Calculations on trigonal AlIn5As2Sb4 in P3m1, trigonal (+2% biaxial strain in the (0001) plane, other dimensions held) with PBEsol yield an E_strained − E_unstrained of 8.399 meV per atom and a half-trace of the in-plane stress tensor (compression negative) of 2.044 GPa.
With LDA, we obtain for K3GeSe3 in C2/m (-2.4% biaxial strain in the (010) plane) an E_strained − E_unstrained of 5.689 meV per atom and a half-trace of the in-plane stress tensor (compression negative) of -1.376 GPa.
With PBEsol, we obtain for monoclinic SnCdAg2STe3 in Cm, monoclinic (-3% uniaxial strain along [010], other dimensions held) an E_strained − E_unstrained of 6.297 meV per atom and a stress along the uniaxial loading direction (positive for tension) of -2.228 GPa.
Calculations on cubic intermetallic WMo2Cr in F-43m, cubic (-2.25% biaxial strain in the (001) plane) with MACE-MPA-0 (machine-learned potential) yield an E_strained − E_unstrained of 28.96 meV per atom and a half-trace of the in-plane stress tensor (compression negative) of -14.21 GPa.
Calculations on zinc blende AlAs in F-43m, cubic (+2% biaxial strain in the (111) plane, other dimensions held) with r2SCAN yield an E_strained − E_unstrained of 10.40 meV per atom and a half-trace of the in-plane stress tensor (compression negative) of 3.486 GPa.
With rVV10, we obtain for tetradymite-type Bi2Se2Te (+3.6% shear strain between [1-100] and [11-20]) an E_strained − E_unstrained of 3.362 meV per atom and a shearing stress of 0.937 GPa.
With r2SCAN, we obtain for ramsdellite-type TiO2 (+2.4% biaxial strain in the (100) plane, other dimensions held) an E_strained − E_unstrained of 10.97 meV per atom and a half-trace of the in-plane stress tensor (compression negative) of 6.094 GPa.
With r²SCAN+D3(BJ), we obtain for orthorhombic B2S3 in Cmc21, orthorhombic (+0.5% uniaxial strain along [100]) an E_strained − E_unstrained of 0.198 meV per atom and a stress along the uniaxial loading direction (positive for tension) of 0.891 GPa.
Calculations on tetragonal ordered CuS0.5Te0.5 in P-4m2, tetragonal (+1.6% biaxial strain in the (100) plane) with MACE-MPA-0 (machine-learned potential) yield an E_strained − E_unstrained of 2.187 meV per atom and a half-trace of the in-plane stress tensor (compression negative) of 0.985 GPa.
Calculations on trigonal In3BN3P in P3m1, trigonal (+2% biaxial strain in the (11-20) plane, other dimensions held) with HSE06 yield an E_strained − E_unstrained of 11.41 meV per atom and a half-trace of the in-plane stress tensor (compression negative) of 6.202 GPa.
With r2SCAN, we obtain for cristobalite-type BAsO4 (+2.4% biaxial strain in the (110) plane) an E_strained − E_unstrained of 4.870 meV per atom and a half-trace of the in-plane stress tensor (compression negative) of 3.189 GPa.
Calculations on monoclinic ordered In0.5Al0.5Cl3 in C2, monoclinic (+1% biaxial strain in the (001) plane) with BEEF-vdW yield an E_strained − E_unstrained of 0.853 meV per atom and a half-trace of the in-plane stress tensor (compression negative) of 0.693 GPa.
Calculations on wurtzite InSb in P63mc (+0.75% uniaxial strain along [0001]) with r²SCAN+D4+SOC yield an E_strained − E_unstrained of 0.490 meV per atom and a stress along the uniaxial loading direction (positive for tension) of 0.599 GPa.
With LDA, we obtain for monoclinic ordered Sn0.5Ge0.5Se2 in C2/m, monoclinic (-1.5% biaxial strain in the (100) plane) an E_strained − E_unstrained of 3.066 meV per atom and a half-trace of the in-plane stress tensor (compression negative) of -1.658 GPa.
Calculations on rhombohedral ordered In0.25Al0.75P0.5As0.5 in R3m, rhombohedral (+2% biaxial strain in the (0001) plane, other dimensions held) with r²SCAN-L yield an E_strained − E_unstrained of 9.496 meV per atom and a half-trace of the in-plane stress tensor (compression negative) of 3.385 GPa.
Calculations on rhombohedral ordered Ga0.75Al0.25N in R3m, rhombohedral (+1.6% uniaxial strain along [11-20]) with PET-OMat-S (machine-learned potential) yield an E_strained − E_unstrained of 2.617 meV per atom and a stress along the uniaxial loading direction (positive for tension) of 4.514 GPa.